DFT results

crystal	space group	system	theory	remark	result
layered LiRhO2	R-3m	(0001) surface, ending in half a plane of Li over O, from the bulk band edges	HSE06	-	ionization energy 3.74 eV
C-type scandium(III) oxide	-	Zn at an interstitial site (Znᵢ)	r2SCAN with HSE06 band edges	further charges may be stable	zero-phonon line energy E_ZPL for capture of a hole by the defect with charge 0 4.13 eV; lattice relaxation energy for hole capture by the 0 charge state 1.08 eV; mean energy of the phonons coupled to hole capture by a centre of charge 0 66 meV; lower bound on the HR factor for hole capture at charge 0 16.3; classical activation barrier to radiationless hole capture at a centre of charge 0 2.15 eV; luminescence peak if a centre of charge 0 captures a hole radiatively 3.05 eV